DFT results

Compound & System & Theory & Remark & Result \\
\hline
interstitially incorporated O close to where the SiO$_{2}$ film meets the 4H-SiC(11$\bar{2}$0) substrate & z = 1.0 Å into a-SiO$_{2}$ (z = 0 at interface 2), nearest bonded atoms 2 Si at q = +2 and 2 Si at q = -2 & HISS & one site in one model; its rebonding leaves an atom further out short of a bond; the same calculation in HSE06 missed its lab check & E$_{t}$ − E$_{v}$ (0/-2), 4H-SiC 2.90 eV \\
solid C9H19BN2 (SMILES [BH3-]c1n(C(C)C)cc[n+]1C(C)C) & molecular solid, P21/c, 4 f.u. per primitive cell & rev-vdW-DF2 & this method missed its lab check on differences between like compounds; this functional's sublimation energies depend on the pseudopotentials & ΔE$_{sub}$ (static, no vibrations) 115.8 kJ/mol; ΔH$_{subl}$ at T = 298 K 109.4 kJ/mol; negative of the intermolecular lattice energy 118.6 kJ/mol; negative of the monomer deformation energy in the crystal (−E$_{def}$) -2.9 kJ/mol \\
SiHCl$_{3}$* → SiCl$_{3}$* + H* over RuSi(110) in the CsCl structure type, Ru/Si-terminated, carrying 6.2 CO/nm² & supercell area of 0.97 nm² & rev-vdW-DF2 & DFT didn't follow the whole path & length of the breaking Si-H bond in the transition state 1.58 angstrom; absolute value of the transition-state imaginary frequency, frozen slab 97 cm⁻¹; net charge on the adsorbate at the saddle point (Bader partitioning) 0.00 e; ΔE$_{ZPE}$‡ for the forward reaction -0.03 eV \\
the reaction CHC(O)CHCO* → CC(O)CHCO* + H* on Rh(100) & - & optB88-vdW//rev-vdW-DF2 & not checked against measurements & ΔE of reaction with adsorbates at infinite separation 0.10 eV \\
N on O's site in amorphous In-Ga oxide (In:Ga = 1:5) & mean over sites & DD-PBE0 & a learned potential made the glass; not checked against measurements, and a related check on crystals missed & reaction energy for filling the oxygen vacancy with ½N$_{2}$ (charge state 0 → -1, Fermi level at the CBM, negative if favorable) -1.09 eV \\
monoclinic ZrO$_{2}$, space group P21/c, doped with europium (12.5% of cation sites) and containing 3.12% compensating oxygen vacancies & σ = 0, single SQS configuration, Zr$_{28}$Eu$_{4}$O$_{62}$ & HSE06 hybrid DFT & not checked against measurements; 4f levels left out & computed energy gap (counting any defect levels) 5.17 eV \\
hydroxylated α-cristobalite SiO$_{2}$(101) (single silanols, 4.9 OH/nm²) & reaction O-InMe2* + MeOH → O-InMe(OMe)* + CH4 (co-reactant's ligand exchange; following O-H* + InMe3 → O-InMe2* + CH4; the grafted In is bonded to one O and one OH of the surface), cell area 1.63 nm² & r²SCAN+rVV10 & - & highest occupied orbital energy E$_{HOMO}$ of the reacted slab (vacuum level at zero, any gaseous product desorbed) -6.48 eV; post-reaction slab LUMO (vs. vacuum, any volatile product removed) -1.54 eV; change in outward dipole moment per cell from the pre-reaction to the post-reaction surface (any gaseous product removed) 0.13 e Å \\
a-In–Ga–Zn–O with cation ratio In:Ga:Zn = 1:2:1 & O atom (bonded to 1 In, 1 Ga and 1 Zn; 3.35 Å from the defect) at interstitial H (charge -1; as a hydroxyl; nearest metals Ga at 2.4 Å, Zn at 2.6 Å, In at 3.0 Å, Ga at 3.1 Å and Ga at 3.5 Å) & r2SCAN meta-GGA & not checked against measurements; a learned potential made the glass; it may ionize in a larger cell; metals trap two of the electrons, and in HSE06 such forms are almost never as stable as charge +1; without the cell's charged background, about 0.2 eV higher per unit of positive charge; with the core hole its sign may differ & O 1s BE shift (initial state only) vs. mean O BE of the defect-free film -0.80 eV; O 1s binding energy shift in the initial-state approximation, relative to the same atom without the defect -0.41 eV \\